Ru2PtGa4 (I4/mmm), neutral He interstitial, 28-atom cell | r2SCAN | largest shift of a host atom: 0.081 Å
V2WMoS8 (P3m1, No. 156), neutral vanadium self-interstitial, cell size N_atoms = 36 | r²SCAN+D3(BJ) (remark: doubtful) | largest shift of a host atom: 1.385 Å
Zr2AgAl (P4/mmm, No. 123), neutral Al self-interstitial (Al_i), cell size N_atoms = 32 | r2SCAN | largest shift of a host atom: 0.485 Å
SrMg6Al2 (P4/mmm, No. 123), neutral interstitial B (B_i), cell size N_atoms = 72 | r2SCAN | largest shift of a host atom: 0.268 Å
Ba5Pd2Au (Fmmm, No. 69), neutral vacancy on the Pd sublattice (VPd), cell size N_atoms = 32 | r2SCAN | largest shift of a host atom: 0.124 Å
NaRhS2 (R-3m, No. 166), neutral interstitial O (O_i), cell size N_atoms = 28 | r2SCAN | largest shift of a host atom: 0.275 Å
In6GaBi (P4/mmm), neutral Ga interstitial, 32-atom cell | r2SCAN | largest shift of a host atom: 1.293 Å
TiNbC (R3m, No. 160), neutral Ti self-interstitial (Ti_i), cell size N_atoms = 24 | r2SCAN | largest shift of a host atom: 0.515 Å
CaPbTi2O6 (Amm2), neutral O interstitial, 40-atom cell | PBEsol | largest shift of a host atom: 0.775 Å
K2B2Se7 (P-1, No. 2), neutral B-on-Se antisite (BSe) (site 3 of 4), cell size N_atoms = 44 | HSE06 | largest shift of a host atom: 0.260 Å
Hf2V3Co (R-3m, No. 166), neutral interstitial B (B_i), cell size N_atoms = 24 | r2SCAN | largest shift of a host atom: 0.537 Å
Ti3GeO8 (P2), neutral O interstitial, 24-atom cell | HSE06 | largest shift of a host atom: 0.518 Å